DFT results

crystal; system; method; rise of the C (at 3.9 fs) [Å]; rise of the C (at 8.64 fs) [Å]; rise of the C (at 13.6 fs) [Å]; rise of the C (at 18.96 fs) [Å]; rise of the C (at 22.82 fs) [Å]; rise of the C (at 27.75 fs) [Å]
bare WC(0001), ending in W; recoil ejection of C from the surface, kick along the outward normal to the C atom, which has 6 C-W bonds to the surface and lies 1.35 Å below the highest atom, 0.88 nm² cell at 0 K, one trajectory after a recoil of 12.58 eV; r2SCAN molecular dynamics; 0.54; 1.06; 1.51; 2.06; 2.51; 3.04